[r²SCAN+rVV10] La4BiSe3 (Pmmm): mean atomic volume = 30.2 Å³ per atom
[G0W0@r²SCAN (with r²SCAN's spin-orbit coupling added)] Al2AsGa3O10 (C2/m): calculated G0W0+SOC direct band gap = 6.13 eV, calculated minimum direct gap minus fundamental gap from G0W0 with spin-orbit coupling = 0.00 eV
[r²SCAN+U] Ca3MoO6 (R3): B0 = 116 GPa
[r²SCAN+rVV10] Co3Ta2Te10 (C2/m), (001) surface, no spin: E_surf = 0.21 J/m²
[r2SCAN meta-GGA] C2GaHf3(20-21) surface (P63/mmc): E_surf = 2.21 J/m²
[r2SCAN meta-GGA] Cu2RhS4Si(101) surface (I-42m) (remark: perhaps lowered by a distortion): E_surf = 0.51 J/m²
[r²SCAN+rVV10] CdCl3In(101) surface (Pnma): E_surf = 0.26 J/m²
[r2SCAN meta-GGA] Fe3NbRhZr (P-6m2): ΔEf = -0.21 eV per atom
[r2SCAN meta-GGA] CaCdFeGaO5 (P212121): modulus of rigidity = 59 GPa, Young's modulus of elasticity = 155 GPa
[r2SCAN meta-GGA] Cs8I8O48Sn7Te (C2): mean atomic volume = 18.6 Å³ per atom
[r2SCAN meta-GGA] AsOSmZn (R-3m) (remark: 4f moments left out): magnetic moment = 0.00 Bohr magnetons per atom
[r2SCAN meta-GGA] As8GaO32Sc7 (P-4m2), neutral O vacancy defect (VO), O-rich growth conditions: formation energy E_f = 2.13 eV
[HSE06 hybrid DFT] Lu2O3 (R-3c): magnetic moment = 0.00 Bohr magnetons per atom
[HSE06 hybrid DFT] Ca3F16Mg5 (P21/c): calculated smallest valence-to-conduction band separation at the same k-point = 9.12 eV
[r²SCAN+rVV10] CdLiS3Sc (R-3m): mean atomic volume = 21.3 Å³ per atom
[r2SCAN meta-GGA] L12-ordered CoNi3: magnetic moment = 1.04 Bohr magnetons per atom [experimental value: Co0.25Ni0.75 (alloy, Fm-3m): saturation moment per atom 0.89 μB]
[DFT (PBEsol)] Hf5N4Te4 (P2/m), (001) surface: E_surf = 0.57 J/m²
[r²SCAN+rVV10] GaLiS8Se2Zn8 (P21): mean atomic volume = 20.0 Å³ per atom
[r2SCAN meta-GGA] CHfNTi (R3m): magnetic moment = 0.00 Bohr magnetons per atom
[r2SCAN meta-GGA] Y2O(SeO3)2 (I4/m): magnetic moment = 0.00 Bohr magnetons per atom
[r2SCAN meta-GGA] B42BaMg30 (P-62m): mean atomic volume = 12.2 Å³ per atom
[r2SCAN meta-GGA] Mn3Os4Si (Im-3m): D_calc = 15.03 g/cm^3, energy relative to competing phases = 6 meV atom⁻¹, atomisation energy per atom = 6.02 eV per atom, density of states at the Fermi energy = 0.33 per eV per atom
[r2SCAN meta-GGA] B3N4Nd(10-14) surface (P-62c) (remark: may be polar): E_surf = 1.67 J/m²
[r2SCAN meta-GGA] N5Ta2V(110) surface (Cmcm): ionization potential (IP) = 5.78 eV
[r2SCAN meta-GGA] LuTiN2 (R-3m): modulus of rigidity = 175 GPa, Young's modulus of elasticity = 421 GPa
[r2SCAN meta-GGA] O4Pb2Zr (P42/mbc): D_calc = 7.39 g/cm^3, energy relative to competing phases = 25 meV atom⁻¹, atomisation energy per atom = 5.53 eV per atom
[r2SCAN meta-GGA] Ca4MgSe2Te3 (Cm): magnetic moment = 0.00 Bohr magnetons per atom
[r²SCAN+rVV10] Sc2SnTe (I41/amd): ΔEf = -1.04 eV per atom
[r²SCAN+rVV10] AlMg6SbTe7Zn (Pmn21): B0 = 42 GPa
[r2SCAN meta-GGA] CaHf4O9 (P-1): ΔEf = -3.77 eV per atom
[r2SCAN meta-GGA] Al3SiTi4 (Pmma): ΔEf = -0.47 eV per atom
[HSE06 hybrid DFT] ordered NaMg0.75Cd0.25H3 (P21/c): calculated bandgap = 3.26 eV